Calculated properties

CaMo3O(PO4)3 (No. 11) was studied in r2SCAN+U, where its elastic tensor component C11 equals 66.7 GPa, its elastic tensor component C12 equals 45.0 GPa, its elastic tensor component C13 equals 69.5 GPa, its elastic tensor component C22 equals 298 GPa, its elastic tensor component C23 equals 45.6 GPa and its elastic tensor component C33 equals 189 GPa. La2In3Bi3 (No. 47) was studied in r2SCAN+rVV10, where its indium 5p occupation number per atom equals 1.7, its bismuth 6s occupation number per atom equals 1.7, its centroid of the occupied Bi 6s PDOS (E_F = 0) equals -11.03 eV, its bismuth 6p occupation number per atom equals 3.1 and its centroid of the occupied Bi 6p PDOS (E_F = 0) equals -2.78 eV. Within r²SCAN, FePtP (No. 129) (remark: With all its spins parallel, the crystal lies 54 meV per spin above this order in r2SCAN, which is far less than in the model. So its spins don't follow the model, and none of these values can be relied on) is found to have an average spin moment per Fe atom including induced moments of 1.64 μ_B. Within r²SCAN, Ca2NiRh3Si4 (No. 115) is found to have a net spin moment of 0.00 μ_B/atom. Li2BaSe2 (No. 139) was studied in r2SCAN+SOC, where its valence-band spin splitting equals 0.00 meV, its linear spin-splitting coefficient for holes equals 0.00 eV Å, its energy separation of the spin-split conduction bands equals 0.00 meV and its spin-splitting coefficient α_CB equals 0.00 eV Å. Rh4Cu5 (No. 139) was studied in r²SCAN, where its average Bader charge of Rh equals -0.18 e and its average Bader charge of Cu equals 0.14 e. Within r²SCAN, Rb2Sr2(CO3)3 (No. 199) is found to have a conduction-band effective mass of 0.71 m_0. Within r2SCAN+rVV10, Ba3GeSe5 (No. 62) is found to have an energy separation between the two highest valence bands of 0.00 eV. Within r²SCAN, Y3Mg2CrS8 (No. 166) is found to have an yttrium 4d occupation number per atom of 1.7, a chromium 3d occupation number per atom of 4.6, a chromium 3d band centre (filled states only, valence band top at zero) of -1.71 eV, a sulfur 3p occupation number per atom of 4.9 and a sulfur 3p band centre (filled states only, valence band top at zero) of -1.82 eV. Ba4IrGa3 (No. 25) was studied in r²SCAN, where its reflectivity for light of wavelength 450 nm equals 46 %, its reflectivity for light of wavelength 550 nm equals 48 %, its reflectivity for light of wavelength 633 nm equals 47 % and its reflectivity for light of wavelength 650 nm equals 47 %. Within r²SCAN, Hf4Ir3Cu (No. 139) is found to have an elastic tensor component C11 of 274 GPa, an elastic tensor component C12 of 134 GPa, an elastic tensor component C13 of 154 GPa, an elastic tensor component C33 of 169 GPa, an elastic tensor component C44 of 61.8 GPa and an elastic tensor component C66 of 44.2 GPa. BiUTiO6 (No. 163) was studied in r2SCAN+U, where its local magnetic moment on U equals 0.90 μ_B. Within r²SCAN, Ta3P6TeO24 (No. 146) is found to have a magnetization of 0.024 T. LiPuS2 (R-3m) was studied in HSE06, where its calculated bandgap equals 1.34 eV. ordered RbAuSe0.5S0.5 (No. 38) was studied in r2SCAN+rVV10, where its E_above_hull equals 2 meV atom⁻¹, its atomization energy per atom equals 3.34 eV atom⁻¹, its volumetric mass density equals 6.22 g cm⁻³ and its formation energy with SOC equals -0.818 eV atom⁻¹. TaNiIrZn (No. 119) was studied in r²SCAN, where its ρλ along the worst axis equals 81.5 ×10⁻¹⁶ Ω m². Within r²SCAN, Ta6VMo5 (No. 71) is found to have a logarithmic derivative of the magnetic moment with respect to volume of 2.31 and a B of 227 GPa. Within r²SCAN, NaCaF3 (No. 62) is found to have a conduction-band effective mass of 0.58 m_0. Within r2SCAN+U, CeWO4Br (No. 7) is found to have a heat of formation of -2.73 eV atom⁻¹. Within r2SCAN+rVV10, Ba2RuRhSi2 (P-4m2) is found to have an average volume per atom of 27.8 Å³ per atom. Within r²SCAN, PaRu3 (No. 221) is found to have an average volume of protactinium atoms by Bader partitioning of 16.8 Å^3 and an average volume of ruthenium atoms by Bader partitioning of 16.0 Å^3. C13H12N2O3 (No. 2) was studied in r2SCAN+SOC, where its valence-band spin splitting equals 0.00 meV, its linear spin-splitting coefficient for holes equals 0.00 eV Å, its energy separation of the spin-split conduction bands equals 0.00 meV and its spin-splitting coefficient α_CB equals 0.00 eV Å. Within r²SCAN, Sc2HfCo2 (C2/c) is found to have a ħω_p of 2.52 eV, a root-mean-square Fermi velocity of 2.40 ×10⁵ m/s, a ρ_0 × λ of 19.7 ×10⁻¹⁶ Ω m², a smallest intraband plasma frequency of 2.17 eV, a highest plasma frequency ω_p in any direction of 2.95 eV and a resistivity scaling figure of merit ρλ for the best axis of 15.2 ×10⁻¹⁶ Ω m². C7H12ClNO6 (No. 2) was studied in r2SCAN+rVV10 shifted to the HSE06 gap, where its E_onset (direct absorption, α = 1/μm) equals 4.15 eV, its calculated blueshift of the absorption onset from the bandgap equals 0.13 eV, its E_onset (direct absorption, α = 10/μm) equals 4.33 eV, its absorption coefficient at 589 nm from direct transitions equals 0.00 per μm and its limiting efficiency of a 0.5-micrometre-thick solar cell based on the direct absorption spectrum equals 0.0 %.